First-principles data

1. bare β-Si3N4 (0001) surface, surface N atom (bonded to 2 Si, and to Hf of the adsorbate; 0.3 Å below the adsorbate-free surface's top heavy atom) beside the adsorbed product of the step Hf(NEtMe)4 → Hf(NEtMe)3* + NEtMe*, adsorbed at a surface density of 0.67 × 10¹⁴ per cm²: r²SCAN+rVV10 (remark: the surface is metastable, as it has a lower form; the product may have lower forms) shortest N–Si bond length 1.75 Å, longest N-Si bond distance 1.76 Å, bond length between surface N and adsorbate Hf 1.98 Å